DFT results

| Formula | System | Theory | Remark | log10 of the forward rate constant in s⁻¹ at 200 °C | log10 of the forward rate constant in s⁻¹ at 300 °C | log10 of the forward rate constant in s⁻¹ at 400 °C |
|---|---|---|---|---|---|---|
| elementary step CH$_{3}$CH(CH$_{3}$)OH* → CH$_{3}$CH(CH$_{2}$)OH* + H* on O-covered Ru(0001) with 9.8 preadsorbed O atoms per nm² | simulation cell of 1.02 nm² in the surface plane | harmonic transition-state theory on optB88-vdW//rev-vdW-DF2 | the same calculation in rev-vdW-DF2 missed its lab check on clean surfaces' barriers; the barrier may be too high, as the path starts above the reactants' lowest state; may be too fast, as any rise to the separated fragments isn't counted | 1.2 | 3.0 | 4.2 |